{"compound": "trigonal tantalum vanadium carbide TaVC", "space_group": "P3m1", "system": "O_C center, site fraction 1/9", "method": "DFT-PBE", "near-Fermi-level density of states (DOS, window half-width ≈ 0.4 eV) [states/eV per atom]": 0.496}
{"compound": "beta-MoGe2(1 0 1) surface", "system": "15.5 Å thin film", "method": "DFT-r2SCAN", "near-Fermi-level density of states (DOS, window half-width ≈ 0.2 eV) [states/eV per atom]": 0.449}
{"compound": "monoclinic lanthanum yttrium oxide LaYO3(0 1 0) surface", "space_group": "P21/m", "system": "5.6 Å thin film", "method": "vdW-DF-C09", "electron affinity χ [eV]": 0.87}
{"compound": "NaO3Br", "space_group": "P213", "system": "(001) surface, 10.0 Å film", "method": "DFT-r2SCAN", "surface energy σ [J m⁻²]": 0.24}
{"compound": "trigonal ordered In0.25Ga0.75N", "space_group": "P3m1", "system": "Mn_Ga center (site 2 of 3), x_Mn = 16.7%", "method": "DFT-r2SCAN", "calculated electronic gap between occupied and empty levels [eV]": 0.000}
{"compound": "tetragonal zirconium tin oxide ZrSnO4", "space_group": "I41/a", "method": "DFT-r2SCAN", "cell volume per atom [A^3/atom]": 11.5}
{"compound": "monoclinic ordered AlTe0.25Se0.375S0.375", "space_group": "Cm", "system": "two-dimensional structure, layer count 2", "method": "SCAN", "remark": "doubtful", "electron affinity χ [eV]": 3.82}
{"compound": "GeSi2N4", "space_group": "Imma", "system": "C substituting for N (next to 1 Ge and 3 Si), 1 in 16", "method": "DFT-PBEsol", "remark": "doubtful", "net magnetic moment of the simulation cell (spin only) [μ_B]": 0.457, "maximum spin magnetic moment on a single atom [μ_B]": 0.073}
{"compound": "Mg2CdZnS4", "space_group": "R3m", "system": "neutral Mg-on-Zn antisite, 32-atom cell, from the pure elements", "method": "vdW-DF2", "remark": "doubtful: it includes the strain energy of another functional's geometry", "formation energy [eV]": -1.36}
{"compound": "monoclinic intermetallic Ag2Ni3Sn2", "space_group": "C2/m", "method": "PET-OMat-S (machine-learned potential)", "remark": "without LO-TO splitting", "ω_max(Γ) [cm⁻¹]": 231}
{"compound": "monoclinic GeSiN2O(1 0 0) surface", "space_group": "P21", "system": "14.4 Å thin film", "method": "PBE+D3(BJ)", "ionization energy [eV]": 6.74}
{"compound": "orthorhombic ordered In0.5Al0.5Sb", "space_group": "Pmn21", "system": "Sb_Al⁰ center, 32-site supercell, all Δμ = 0 relative to the elemental phases", "method": "DFT-PBEsol", "formation energy [eV]": 1.42}